Compound	System	Theory	Remark	Result
Pca21-phase Hf0.5Zr0.5O2 doped with 6.25% Al and 6.25% Sc (cation-site basis) and containing 3.12% compensating O vacancies (O-site basis)	fully relaxed, single Hf14Zr14Al2Sc2O62 SQS	r²SCAN+rVV10	a more distorted form of the stress-free polar phase is lower	average Born effective charge of Al 3.36 e; average Born effective charge of Hf 5.18 e; average Born effective charge of Zr 5.28 e; average Born effective charge of Sc 3.88 e; average Born effective charge of O -2.59 e
gaseous Rh(Me-amd)⁻	quartet, anion of: (N,N'-dimethylacetamidinato)rhodium	r²SCAN-D4//ωB97X-D3(BJ)	the doublet is spin-contaminated, so the true gap may differ much; a ground state's spin is unsure	electronic energy of the S = 1/2 state relative to the S = 3/2 state 0.03 eV
atomic H adsorbed on Cu(100), with half a layer of Cl in fourfold hollows (c(2×2))	coverage of 0.99 nm⁻²	RPBE	-	d_min(H_ads-Cu_surf) 1.83 Å
D022 TaPd3	r2SCAN lattice parameters and atomic positions	r2SCAN	-	product of bulk resistivity and electron mean free path for current along a, with constant mean free path 13.8 ×10⁻¹⁶ Ω m²; ρ₀λ product along c (constant mean free path approximation) 17.9 ×10⁻¹⁶ Ω m²; ρλ product (constant mean free path, from the direction-averaged conductivity) 15.0 ×10⁻¹⁶ Ω m²
In-Ga-O in the amorphous phase (In:Ga at. ratio 1:1)	Ga atom (bonded to 4 O at 1.83 to 1.91 Å), quenched sample no. 2, free of defects	HSE06 on r²SCAN geometries	such values missed their lab check; a learned potential made the glass	NQCC C_Q for Ga-71 -20.7 MHz
vacuum-separated HfO2 (011) slab containing 8 cation planes and constructed from the non-centrosymmetric orthorhombic structure (space group Pca2_1)	c as the polar axis, 3 surface oxygen exchanged one-for-one for NH on each side per 37 Å² cell	r²SCAN+rVV10	not checked against measurements	mean metal–ligand bond distance ⟨d⟩ in metal layer 1 numbered from the positive polar face 2.143 Å; mean metal–ligand bond distance ⟨d⟩ in metal layer 2 numbered from the positive polar face 2.155 Å; mean metal–ligand bond distance ⟨d⟩ in metal layer 3 numbered from the positive polar face 2.158 Å; mean metal–ligand bond distance ⟨d⟩ in metal layer 4 numbered from the positive polar face 2.114 Å; mean metal–ligand bond distance ⟨d⟩ in metal layer 5 numbered from the positive polar face 2.119 Å; mean metal–ligand bond distance ⟨d⟩ in metal layer 6 numbered from the positive polar face 2.124 Å
single gas-phase pair of neutral Cu and Os atoms	most stable electronic state found, E = 0 for the dissociated atoms	scalar-relativistic LDA	not checked against measurements	interaction energy at a separation of 0.35 Å 7732.2 eV; interaction energy at a separation of 0.4 Å 5220.4 eV; interaction energy at a separation of 0.45 Å 3653.1 eV; interaction energy at a separation of 0.5 Å 2622.6 eV; interaction energy at a separation of 0.6 Å 1389.8 eV; interaction energy at a separation of 0.7 Å 749.8 eV
NO adsorbed on the N-terminated (10-11) surface of ε-TaN	-	RPBE//rev-vdW-DF2	the same calculation in rev-vdW-DF2 missed its lab check	adsorption energy E_ads (negative = bound) -3.59 eV; E_form (ref. NH3(g), H2O(g), H2(g)) 0.50 eV
amorphous InGaZnO4 cooled from the melt at 270 K/ps	O atom (bonded to 3 In and 1 Ga at 1.87 to 2.38 Å), quenched sample no. 7, free of defects	r²SCAN with semicore states	such values missed their lab check; a learned potential made the glass	¹⁷O quadrupole coupling constant (C_Q) 2.89 MHz
the aqueous conversion of [Cu(C7H5O2)(H2O)2] (T-shaped, singlet, ligand bound by 1 carboxyl O) to [Cu(C7H5O2)(H2O)3] (seesaw, singlet, ligand bound by 1 carboxyl O)	balanced by liquid water; ligand, in any protonation state: benzoate	LC-ωPBE-D3(BJ)/SMD//B3LYP-D4 with no outer waters	not checked against measurements	standard ΔG at 25 °C 10.1 kJ/mol
α-cristobalite SiO2(101) with 4.9 single silanols per nm²	reaction O-GaEt2* + H2O → O-GaEt(OH)* + C2H6 (co-reactant's ligand exchange; following O-H* + GaEt3 → O-GaEt2* + C2H6; the grafted Ga is bonded to one O and one OH of the surface), 1.63 nm² cell	rev-vdW-DF2//r²SCAN+rVV10	not checked against measurements	adsorption energy before reaction, E(adsorbed) − E(separated) -0.79 eV; ΔE_rxn from the separated reactants to the separated products -0.66 eV; energy change from the separated reactants to the separated products, at the energetically preferred site found -1.10 eV; product-complex energy relative to the separated reactants (products adsorbed, not yet desorbed) -0.83 eV; energy of desorption of the gaseous product 0.16 eV
(0001) face of bare ruthenium	ordered monolayer of the carboxylic acid C12H24O3 (R-COOH → RCOO* + ½ H2, R = 11-hydroxyundecyl)	rev-vdW-DF2	this kind of calculation missed its lab check	energetically most favorable coverage on a per-molecule basis (out of 3.97, 4.54 and 5.29) 4.54 molecules/nm²